Calculated properties

At the PBEsol level, As on the Si site (next to 6 Si, 5 Ti and 1 W) in WTi$_{3}$Si$_{2}$Ge$_{2}$ (Pm) (1 in 8) shows an electronic DOS in a window of about ±0.4 eV centered on the Fermi energy of 0.605 states/eV per atom.

At the PBE level, CdZnS2 (P63mc) shows a calculated energy band gap of 1.3 eV.

According to HSE06@PBE, a (11-20)-oriented GaAl$_{2}$AsSb$_{2}$ surface (P3m1) (8.6 Å film) has an EA of 3.8 eV.

At the r²SCAN level, the (100) surface of Zr-Ga compound Zr$_{3}$Ga$_{2}$ (P4/mbm) (10.9 Å film) shows a workfunction of 3.7 eV.